Calculated properties

When AlCdSbSe [Pca2_1] is calculated with r2SCAN+rVV10, the calculated density is 4.96 g/cm^3, the energy relative to competing phases is 12 meV/atom and the cohesive energy is 3.14 eV per atom. When MoFeO4 [P-1] is calculated with r2SCAN+U (remark: not an altermagnet), the current spin polarization P (maximized over direction) is 0.00 %, the max. AM spin splitting is 0.00 eV and the average altermagnetic spin splitting is 0.000 eV.